DFT results

formula, space group, functional, remark, enthalpy of mixing ΔH_mix from the P-4m2 end members CdZnS2 and CdZnSe2 [meV per atom]
orthorhombic Cd2SSe3Zn2, "Fmm2, orthorhombic", revPBE, doubtful: it includes the strain energy of another functional's geometry, 3.898
orthorhombic CdSSeZn, "I2_12_12_1, orthorhombic", DFT (PBE), -, 4.284
orthorhombic Cd2S3SeZn2, "Fmm2, orthorhombic", revPBE, doubtful: it includes the strain energy of another functional's geometry, 4.591